Computed values

compound; symmetry; functional; result
MgCuAg₁₄; Amm2; r²SCAN; "Cu 3d partial density of states at the Fermi level per eV per Cu atom 0.084; Ag 4d partial density of states at the Fermi level per eV per Ag atom 0.042"
FePd6Ag; P4/mmm; r²SCAN; "Fe 3d partial density of states at the Fermi level per eV per Fe atom 0.59; Pd 4d partial density of states at the Fermi level per eV per Pd atom 0.79; Ag 4d partial density of states at the Fermi level per eV per Ag atom 0.11"
PdTa3S6; P63/mcm; r²SCAN; "Pd 4d partial density of states at the Fermi level per eV per Pd atom 1.31; Ta 5d partial density of states at the Fermi level per eV per Ta atom 0.86; S 3p partial density of states at the Fermi level per eV per S atom 0.28"
ZrAl; P4/mmm; r²SCAN; "Zr 4d partial density of states at the Fermi level per eV per Zr atom 1.01; Al 3p partial density of states at the Fermi level per eV per Al atom 0.24"
Rh₄ZnAl₃; I4/mmm; r²SCAN; "Rh 4d partial density of states at the Fermi level per eV per Rh atom 0.24; Zn 3d partial density of states at the Fermi level per eV per Zn atom 0.009; Al 3p partial density of states at the Fermi level per eV per Al atom 0.088"
FeRhPt14; Amm2; r²SCAN; "Fe 3d partial density of states at the Fermi level per eV per Fe atom 0.38; Rh 4d partial density of states at the Fermi level per eV per Rh atom 1.39; Pt 5d partial density of states at the Fermi level per eV per Pt atom 1.19"
WPt₁₂Zn₃; P4/mmm; r²SCAN; "W 5d partial density of states at the Fermi level per eV per W atom 1.07; Pt 5d partial density of states at the Fermi level per eV per Pt atom 0.81; Zn 3d partial density of states at the Fermi level per eV per Zn atom 0.013"
MgAu₃Zn₄; Immm; r²SCAN; "Au 5d partial density of states at the Fermi level per eV per Au atom 0.049; Zn 3d partial density of states at the Fermi level per eV per Zn atom 0.005"
Pd4SnGe3; Pm; r²SCAN; "Pd 4d partial density of states at the Fermi level per eV per Pd atom 0.17; Sn 5s partial density of states at the Fermi level per eV per Sn atom 0.064; Sn 5p partial density of states at the Fermi level per eV per Sn atom 0.26; Ge 4s partial density of states at the Fermi level per eV per Ge atom 0.084; Ge 4p partial density of states at the Fermi level per eV per Ge atom 0.27"
Ho₂Ni₂In; P4/mbm; r²SCAN; "Ho 5d partial density of states at the Fermi level per eV per Ho atom 0.53; Ni 3d partial density of states at the Fermi level per eV per Ni atom 0.41; In 5s partial density of states at the Fermi level per eV per In atom 0.031; In 5p partial density of states at the Fermi level per eV per In atom 0.59"
Mg₂Ni₅ZnB₂; P4/mbm; r²SCAN; "Ni 3d partial density of states at the Fermi level per eV per Ni atom 0.50; Zn 3d partial density of states at the Fermi level per eV per Zn atom 0.008; B 2p partial density of states at the Fermi level per eV per B atom 0.27"
Rb₂CaCu₃F₁₂; C2/m; r²SCAN; "Ca 3d partial density of states at the Fermi level per eV per Ca atom 0.002; Cu 3d partial density of states at the Fermi level per eV per Cu atom 0.86; F 2p partial density of states at the Fermi level per eV per F atom 0.11"
Fe₃SnGe; R-3m; r²SCAN; "Fe 3d partial density of states at the Fermi level per eV per Fe atom 0.71; Sn 5s partial density of states at the Fermi level per eV per Sn atom 0.050; Sn 5p partial density of states at the Fermi level per eV per Sn atom 0.26; Ge 4s partial density of states at the Fermi level per eV per Ge atom 0.036; Ge 4p partial density of states at the Fermi level per eV per Ge atom 0.44"
Cu2AuAsSe4; I-42m; r²SCAN; "Cu 3d partial density of states at the Fermi level per eV per Cu atom 0.13; Au 5d partial density of states at the Fermi level per eV per Au atom 0.094; As 4s partial density of states at the Fermi level per eV per As atom 0.059; As 4p partial density of states at the Fermi level per eV per As atom 0.018; Se 4p partial density of states at the Fermi level per eV per Se atom 0.17"
RhBi₃; Pnma; r2SCAN+rVV10; "Rh 4d partial density of states at the Fermi level per eV per Rh atom 0.62; Bi 6s partial density of states at the Fermi level per eV per Bi atom 0.035; Bi 6p partial density of states at the Fermi level per eV per Bi atom 0.44"
Fe₁₄CoGe; Cmmm; r²SCAN; "Fe 3d partial density of states at the Fermi level per eV per Fe atom 0.44; Co 3d partial density of states at the Fermi level per eV per Co atom 0.24; Ge 4s partial density of states at the Fermi level per eV per Ge atom 0.041; Ge 4p partial density of states at the Fermi level per eV per Ge atom 0.26"
Cu10Si3; P63/m; r²SCAN; "Cu 3d partial density of states at the Fermi level per eV per Cu atom 0.074; Si 3p partial density of states at the Fermi level per eV per Si atom 0.33"
LaPdAuSn; P6₃mc; r²SCAN; "La 5d partial density of states at the Fermi level per eV per La atom 1.01; La 4f partial density of states at the Fermi level per eV per La atom 0.10; Pd 4d partial density of states at the Fermi level per eV per Pd atom 0.40; Au 5d partial density of states at the Fermi level per eV per Au atom 0.17; Sn 5s partial density of states at the Fermi level per eV per Sn atom 0.042; Sn 5p partial density of states at the Fermi level per eV per Sn atom 1.12"
Sn₃SbAs₂; Fmm2; r2SCAN+rVV10; "Sn 5s partial density of states at the Fermi level per eV per Sn atom 0.11; Sn 5p partial density of states at the Fermi level per eV per Sn atom 0.20; Sb 5s partial density of states at the Fermi level per eV per Sb atom 0.034; Sb 5p partial density of states at the Fermi level per eV per Sb atom 0.23; As 4s partial density of states at the Fermi level per eV per As atom 0.025; As 4p partial density of states at the Fermi level per eV per As atom 0.22"
Sc₅Bi₃S; P6₃/mcm; r²SCAN; "Sc 3d partial density of states at the Fermi level per eV per Sc atom 1.05; Bi 6s partial density of states at the Fermi level per eV per Bi atom 0.008; Bi 6p partial density of states at the Fermi level per eV per Bi atom 0.069; S 3p partial density of states at the Fermi level per eV per S atom 0.042"
Sc₇Zr; Pmm2; r²SCAN; "Sc 3d partial density of states at the Fermi level per eV per Sc atom 0.70; Zr 4d partial density of states at the Fermi level per eV per Zr atom 0.97"
YbGa4; C2/m; r²SCAN; "Yb 5d partial density of states at the Fermi level per eV per Yb atom 0.15; Yb 4f partial density of states at the Fermi level per eV per Yb atom 0.29; Ga 4s partial density of states at the Fermi level per eV per Ga atom 0.050; Ga 4p partial density of states at the Fermi level per eV per Ga atom 0.12"
YPtGe2; Immm; r²SCAN; "Y 4d partial density of states at the Fermi level per eV per Y atom 0.39; Pt 5d partial density of states at the Fermi level per eV per Pt atom 0.15; Ge 4s partial density of states at the Fermi level per eV per Ge atom 0.029; Ge 4p partial density of states at the Fermi level per eV per Ge atom 0.19"
Ti₂IrPdCu₂Al₂; P-4m2; r²SCAN; "Ti 3d partial density of states at the Fermi level per eV per Ti atom 1.24; Ir 5d partial density of states at the Fermi level per eV per Ir atom 0.41; Pd 4d partial density of states at the Fermi level per eV per Pd atom 0.12; Cu 3d partial density of states at the Fermi level per eV per Cu atom 0.25; Al 3p partial density of states at the Fermi level per eV per Al atom 0.33"